{"formula": "VSe2", "sg": "P63/mmc", "xc": "r2SCAN+rVV10", "layer thickness between outermost atomic planes [Å]": 3.17, "strain ε of the layer when freed from the bulk [%]": -0.2, "interlayer d-spacing of the bulk [Å]": 6.38, "closest interlayer contact distance [Å]": 3.75}
{"formula": "LiC2O2", "sg": "C2/m, monoclinic", "case": "Cl on the O site, site 4h at 0 0.26 0.5", "xc": "r2SCAN with HSE06 band edges", "remark": "further charges may be stable", "E(+1/0) - E_VBM [eV]": 1.06, "donor ionization energy (+1/0) [eV]": 2.64}
{"formula": "Cr2SnTeO8", "sg": "Cmmm, orthorhombic", "case": "(0 1 0)-oriented surface, outermost layer 2 O, subsurface Cr2SnTeO4, from the bulk band edges", "xc": "r2SCAN+U", "E_vac − E_VBM [eV]": 7.0}
{"formula": "CsAs2Se3", "sg": "Pnma", "case": "Sb on Se's site, site 4c at 0.09 0.25 0.59", "xc": "HSE06", "remark": "further charges may be stable", "E(+2/+1) - E_VBM [eV]": 0.45, "E_CBM - E(+2/+1) [eV]": 1.63, "E(+1/-1) - E_VBM [eV]": 0.97, "E_CBM - E(+1/-1) [eV]": 1.11}
{"formula": "corundum Al2O3", "case": "Pt_i migration, net charge 0", "xc": "RPA+ on HSE06's orbitals", "remark": "r2SCAN's barrier changed by +0.32 eV from the smaller supercell to the larger, so it may not be converged in the cell's size; r2SCAN's value in the smaller cell, where this and the later corrections are taken, differs from the larger cell's by 0.31 eV; this method missed its lab check", "three-dimensional diffusion barrier [eV]": 1.25}
{"formula": "diamond (C)", "case": "complex formed by substitutional Mg and substitutional Mg", "xc": "r2SCAN", "remark": "Mg_C–Mg_C(+2) is lower with its parts further apart; Mg_C–Mg_C(+2) may not be converged; a lower state of Mg_C–Mg_C(+2) may be missing", "E(+2/-2) - E_VBM [eV]": 0.99}
{"formula": "MgBeS2", "sg": "I-42d, tetragonal", "case": "Mg vacancy defect, in the growth that favours it most", "xc": "r2SCAN with HSE06 band edges", "formation energy with the Fermi level at midgap [eV]": 1.43}
{"formula": "Ga2Te3", "sg": "Cc", "case": "I on Te's site, site 4a at 0.13 0.42 0.36", "xc": "r2SCAN+rVV10 with HSE06 band edges", "E_ZPL (hole capture, initial charge 0) [eV]": 1.08, "reorganization energy for hole capture by the q = 0 defect [eV]": 0.39, "average vibrational quantum for hole capture by a center of charge 0 [meV]": 13, "Huang–Rhys factor (lower bound) for hole capture in the 0 charge state": 29.4, "classical hole capture barrier from the configuration coordinate diagram (initial charge 0) [eV]": 0.30, "luminescence band maximum for radiative capture of a hole by the defect with charge 0 [eV]": 0.68}
{"formula": "Al0.622In0.378As", "sg": "F-43m, cubic", "case": "random solid solution", "xc": "r2SCAN+rVV10", "enthalpy of mixing [meV per atom]": 10.4, "symmetric Margules parameter W [eV per shared site]": 0.088, "crystallographic density Dx [g cm⁻³]": 4.56, "excess volume relative to Vegard's law [%]": -0.4}
{"formula": "TbPS4", "sg": "I41/acd, tetragonal", "case": "(2 1 3)-oriented surface, outermost layer S (out of PS), subsurface 2 S (out of Tb2S2), S, 2 S, 2 Tb (out of Tb2S2), P (out of PS) and P3S3", "xc": "r2SCAN", "remark": "4f levels left out", "E − E_VBM of occupied surface states [eV]": 0.18, "average surface stress (fxx + fyy)/2 (positive in tension) [N/m]": 0.0}
{"formula": "karrooite (MgTi2O5)", "case": "Mg-on-Ti antisite defect, in the growth that favours it most", "xc": "r2SCAN with HSE06 band edges", "formation energy at the VBM for charge state +1 [eV]": 1.91, "formation energy at the VBM for charge state -1 [eV]": 4.88, "formation energy at the VBM for charge state -2 [eV]": 6.20}
{"formula": "YZn3P3", "sg": "P63/mmc, hexagonal", "case": "neutral P vacancy defect, site 2d at 1/3 2/3 0.75, P-rich", "xc": "r2SCAN", "unrelaxed defect formation energy [eV]": 3.22, "change in total magnetic moment [Bohr magnetons]": 1}
{"formula": "Ti5C4N", "sg": "Immm, orthorhombic", "case": "(0 1 0)-oriented surface, outermost layer Ti5C4N, subsurface Ti5C4N", "xc": "r2SCAN", "change in distance of the outermost Ti atoms from the slab midplane on relaxation [Å]": -0.10, "change in distance of the outermost C atoms from the slab midplane on relaxation [Å]": 0.02, "change in distance of the outermost N atoms from the slab midplane on relaxation [Å]": -0.03}
{"formula": "InPS4", "sg": "I-4", "case": "F on S's site, in the growth that favours it most", "xc": "r2SCAN with HSE06 band edges", "formation energy with the Fermi level at midgap [eV]": 1.30}
{"formula": "La3MgAlS7", "sg": "P63", "case": "Ca on La's site", "xc": "r2SCAN with HSE06 band edges", "E(+1/0) - E_VBM [eV]": 0.25, "donor ionization energy (+1/0) [eV]": 3.12, "acceptor ionization energy (0/-1) [eV]": 0.43, "E_CBM - E(0/-1) [eV]": 2.94}
{"formula": "double perovskite Ca2FeSbO6", "case": "(1 0 -1)-oriented surface, outermost layer 2 O, subsurface O, from the bulk band edges", "xc": "r2SCAN+U", "conduction band minimum below the vacuum level [eV]": 3.7}
{"formula": "CaYCu4Si4", "sg": "P4/mmm, tetragonal", "case": "(0 0 1)-oriented surface, outermost layer Si, subsurface 2 Cu, Si and Y", "xc": "r2SCAN", "work function [eV]": 4.8}
{"formula": "10H-SiC", "sg": "P3m1, trigonal", "case": "C-on-Si antisite defect, site 1c at 2/3 1/3 0.9, in the growth that favours it most", "xc": "r2SCAN with HSE06 band edges", "formation energy at the VBM for charge state 0 [eV]": 3.35}
{"formula": "SrAgSF", "sg": "P4/nmm, tetragonal", "case": "Ag vacancy defect", "xc": "HSE06", "remark": "The perfect crystal gains by a distortion that a defect or a carrier set off in another calculation, so it is probably unstable at 0 K, and these numbers are for the undistorted form", "acceptor ionization energy (0/-1) [eV]": 0.05, "E_CBM - E(0/-1) [eV]": 2.27}
{"formula": "In8IrO8", "sg": "Fm-3m, cubic", "xc": "r2SCAN", "cell volume per atom [Å3/atom]": 16}
{"formula": "Pb3SnTe4", "sg": "Pm-3m, cubic", "case": "(2 1 0)-oriented surface, outermost layer a half-occupied layer of Pb2Te2, subsurface PbSnTe2", "xc": "r2SCAN+rVV10", "average surface formation energy [J/m^2]": 0.44, "tensile surface stress averaged over both faces and all in-plane directions [N/m]": 0.1}
{"formula": "CuSeO3", "sg": "C2/m, monoclinic", "xc": "r2SCAN+rVV10", "layer thickness between outermost atomic planes [Å]": 4.17, "interlayer d-spacing of the bulk [Å]": 6.06, "closest interlayer contact distance [Å]": 3.13}
{"formula": "LaPd0.5V0.5O3", "sg": "Pnma, orthorhombic", "case": "random solid solution", "xc": "r2SCAN+U", "ΔEf [eV/atom]": -2.8}
{"formula": "Si", "case": "divacancy (V2)", "xc": "HSE06", "Eb (positive means attraction) for Fermi level at the valence band maximum [eV]": 1.98, "Eb (positive means attraction) for Fermi level in the middle of the gap [eV]": 2.32, "Eb (positive means attraction) for neutral pair from neutral constituents [eV]": 2.32}